formula; symmetry; case; method; remark; result
HfO2; Pca21; C on O's site, charge -1, spin 1/2, on the O site with 4 Hf at a mean 2.18 Å, about C1 symmetry, nucleus: O with 4 Hf at 2.14 to 2.25 Å, 2.52 Å from the atom with the most spin; hybrid DFT (HSE06); the electron may be partly the host's own; "isotropic ¹⁷O hyperfine coupling a -29.5 MHz; axial ¹⁷O hyperfine coupling b (A∥ = a + 2b) -9.70 MHz; quadrupole coupling eQVzz/h of ¹⁷O 1.05 MHz; field-gradient asymmetry η 0.73; net spin on the atom (in its Voronoi cell) 0.063 electrons; net s spin on the atom (in its PAW sphere) 0.004 electrons"
α-aluminum(III) oxide; R-3c, no. 167; Ge incorporated on the Al sublattice paired with a vacant O site, charge -2, spin 1/2, about C1 symmetry, nucleus: O with 3 Al at 1.76 to 1.83 Å, 2.64 Å from the atom with the most spin; hybrid DFT (HSE06); -; "isotropic ¹⁷O hyperfine coupling a -55.3 MHz; axial ¹⁷O hyperfine coupling b (A∥ = a + 2b) -7.94 MHz; quadrupole coupling eQVzz/h of ¹⁷O 2.82 MHz; field-gradient asymmetry η 0.68; net spin on the atom (in its Voronoi cell) 0.063 electrons; net s spin on the atom (in its PAW sphere) 0.006 electrons"
β-gallium sesquioxide; -; Co incorporated on the Ga sublattice, charge -1, spin 3/2, on the Ga site with 6 O at a mean 2.00 Å, about Cs symmetry, nucleus: O with 3 Ga at 1.84 to 2.03 Å and 1 Co at 2.09 Å, 2.09 Å from the atom with the most spin, mean of 3 alike; PBEsol on HSE06 geometries; -; "isotropic ¹⁷O hyperfine coupling a -12.8 MHz; axial ¹⁷O hyperfine coupling b (A∥ = a + 2b) -3.16 MHz; net spin on the atom (in its Voronoi cell) 0.052 electrons"
monoclinic zirconium(IV) oxide; -; Al incorporated on the Zr sublattice, charge 0, spin 1/2, about C1 symmetry, nucleus: O with 3 Zr at 2.03 to 2.18 Å, 2.98 Å from the atom with the most spin; r2SCAN on HSE06 geometries; "a lower, rearranged state exists; in a test radical the isotropic part was over 25% off the all-electron value"; "isotropic ¹⁷O hyperfine coupling a -4.61 MHz; axial ¹⁷O hyperfine coupling b (A∥ = a + 2b) -4.65 MHz"
InGaZnO4; P2/m; Ga on Zn's site next to N on O's site, Ga and Zn ordered in rows, charge +1, spin 1/2, on the O site with 2 Ga and 2 Zn at a mean 2.03 Å, about Cs symmetry, nucleus: O with 1 Ga at 1.91 Å and 3 In at 2.20 to 2.21 Å, 2.8 Å from the atom with the most spin; DD-PBE0 on HSE06 geometries; -; "isotropic ¹⁷O hyperfine coupling a -6.97 MHz; axial ¹⁷O hyperfine coupling b (A∥ = a + 2b) -5.02 MHz; quadrupole coupling eQVzz/h of ¹⁷O -1.35 MHz; net spin on the atom (in its Voronoi cell) 0.027 electrons"
alpha-quartz silicon(IV) oxide; P3_221, no. 154; As incorporated on the Si sublattice paired with P incorporated on the Si sublattice, charge +1, spin 1/2, about C1 symmetry, nucleus: O with 1 Si at 1.64 Å and 1 As at 1.72 Å, 1.72 Å from the atom with the most spin; DD-PBE0 on HSE06 geometries; this charge is never the stable one; "isotropic ¹⁷O hyperfine coupling a -63.5 MHz; axial ¹⁷O hyperfine coupling b (A∥ = a + 2b) -7.17 MHz; quadrupole coupling eQVzz/h of ¹⁷O -8.50 MHz; net spin on the atom (in its Voronoi cell) 0.039 electrons"
cassiterite (tin(IV) oxide); -; vacant O site, charge +1, spin 1/2, about C2v symmetry, nucleus: O with 3 Sn at 2.05 to 2.12 Å, 2.05 Å from the atom with the most spin; PBEsol on HSE06 geometries; -; "isotropic ¹⁷O hyperfine coupling a -95.7 MHz; axial ¹⁷O hyperfine coupling b (A∥ = a + 2b) -8.31 MHz; quadrupole coupling eQVzz/h of ¹⁷O 7.78 MHz; net spin on the atom (in its Voronoi cell) 0.070 electrons"
ordered Hf0.5Zr0.5O2; Pc, no. 7; Ti incorporated on the Hf sublattice, polar orthorhombic phase, Hf and Zr in alternate (001) planes, charge +2, spin 1, about C1 symmetry, nucleus: O with 2 Zr at 2.02 to 2.26 Å and 1 Hf at 2.12 Å, 2.68 Å from the atom with the most spin; hybrid DFT (HSE06); a lower, rearranged state exists; "isotropic ¹⁷O hyperfine coupling a -4.28 MHz; axial ¹⁷O hyperfine coupling b (A∥ = a + 2b) -4.24 MHz; quadrupole coupling eQVzz/h of ¹⁷O 1.87 MHz; field-gradient asymmetry η 0.53; net spin on the atom (in its Voronoi cell) 0.053 electrons; net s spin on the atom (in its PAW sphere) 0.001 electrons"